HfTi₂N₂ in No. 71, (011) surface; r2SCAN+rVV10; surface energy σ 2.59 J m-2